PtNiCu2 (I-4m2), Co substituting for Cu (site 1 of 2), 10% Co by DFT-PBEsol -> degree of spin polarisation around EF -30.58 %, net spin magnetic moment per cell 4.501 Bohr magnetons, largest atomic spin magnetic moment 1.790 Bohr magnetons
Ni3Co5 (Cmmm) by DFT (r2SCAN) -> degree of spin polarisation around EF -70.64 %, largest atomic spin magnetic moment 1.943 Bohr magnetons
Ti2Pd2In, (100) film, about 11 Å thick (on the ordered crystal's own axes), with Pt for the outermost Pd by vdW-DF-cx -> degree of spin polarisation around EF 10.07 %, largest atomic spin magnetic moment 0.481 Bohr magnetons
Co2PtNi (I4/mmm), (100) surface, 3.6 Å film by DFT (r2SCAN) -> degree of spin polarisation around EF -68.52 %, largest atomic spin magnetic moment 2.166 Bohr magnetons
GaGd3O (Pm-3m) by DFT-PBEsol -> degree of spin polarisation around EF -63.40 %, largest atomic spin magnetic moment 6.795 Bohr magnetons
NbRhSb (F-43m), (110) surface, 10.9 Å film by DFT (r2SCAN) -> degree of spin polarisation around EF 51.42 %
Ir3Ca5O12 (P-62m), manganese substituting for iridium, sublattice concentration 1/6 by DFT-PBEsol -> degree of spin polarisation around EF 9.50 %, net spin magnetic moment per cell 1.134 Bohr magnetons, largest atomic spin magnetic moment 2.533 Bohr magnetons
Zn3Pd2Ti(110) surface (P4mm), t_film = 4.5 Å by DFT (LDA) (remark: doubtful) -> degree of spin polarisation around EF 8.57 %